First-principles data

Formula & Space group & Functional & Result \\
\hline
YIrGa4Al & P4/mmm & r²SCAN & N(EF) including spin-orbit coupling 0.26 per eV per atom \\
tetragonal Ga4Ir3La2Rh & P-4m2 & r²SCAN & N(EF) including spin-orbit coupling 0.43 per eV per atom \\
trigonal BiNiO6Po & P-31c & r2SCAN+U & N(EF) including spin-orbit coupling 0.05 per eV per atom \\
tetragonal In3PtY4 & P4/mmm & r²SCAN & N(EF) including spin-orbit coupling 0.52 per eV per atom \\
C14 Laves phase ErRe2 & - & r²SCAN & N(EF) including spin-orbit coupling 0.70 per eV per atom \\
orthorhombic CuRh4Ta3 & Pmma & r²SCAN & N(EF) including spin-orbit coupling 0.59 per eV per atom; E_coh (SOC) 6.39 eV per atom \\
orthorhombic BaPt2Sn & Pmmn & r²SCAN & N(EF) including spin-orbit coupling 0.41 per eV per atom \\
orthorhombic AuCaLaSi3 & Fmmm & r²SCAN & N(EF) including spin-orbit coupling 0.44 per eV per atom \\
ScHf3Sn2C2 & P3m1 & r²SCAN & N(EF) including spin-orbit coupling 0.33 per eV per atom \\
Li2PtAl & F-43m & r²SCAN & N(EF) including spin-orbit coupling 0.32 per eV per atom; E_coh (SOC) 3.69 eV per atom \\
orthorhombic Ga3Mg3Pt2 & Cmcm & r²SCAN & N(EF) including spin-orbit coupling 0.35 per eV per atom \\
monoclinic Bi3La8Sb3 & C2 & r2SCAN+rVV10 & N(EF) including spin-orbit coupling 1.00 per eV per atom \\
hexagonal HgNaSb & P6_3mc & r2SCAN+rVV10 & N(EF) including spin-orbit coupling 0.04 per eV per atom \\
rhombohedral CrO12Re2Sr4 & R-3m & r2SCAN+U & N(EF) including spin-orbit coupling 0.22 per eV per atom \\
orthorhombic MgPtSi & Pnma & r²SCAN & N(EF) including spin-orbit coupling 0.28 per eV per atom; E_coh (SOC) 4.59 eV per atom \\
BaRhSnGe & P4/nmm & r²SCAN & N(EF) including spin-orbit coupling 0.38 per eV per atom \\
tetragonal CaPtZr & P4/nmm & r²SCAN & N(EF) including spin-orbit coupling 0.82 per eV per atom; E_coh (SOC) 5.09 eV per atom \\
tetragonal Au4Pd2Y & I4/mmm & r²SCAN & N(EF) including spin-orbit coupling 0.48 per eV per atom \\
Ta3WRu & Cmcm & r²SCAN & N(EF) including spin-orbit coupling 0.28 per eV per atom; E_coh (SOC) 7.56 eV per atom \\
monoclinic K2SnTe4Zr & P2/m & r2SCAN+rVV10 & N(EF) including spin-orbit coupling 0.06 per eV per atom \\
tetragonal Au2CaGaZn & I-4m2 & r²SCAN & N(EF) including spin-orbit coupling 0.44 per eV per atom \\
tetragonal FeIr9Ti2 & P4/mmm & r²SCAN & N(EF) including spin-orbit coupling 0.77 per eV per atom; E_coh (SOC) 6.50 eV per atom \\
tetragonal CScSnTi2 & P4/mmm & r²SCAN & N(EF) including spin-orbit coupling 0.60 per eV per atom \\
Y4Sb2AsS & P2/m & r2SCAN+rVV10 & N(EF) including spin-orbit coupling 0.24 per eV per atom \\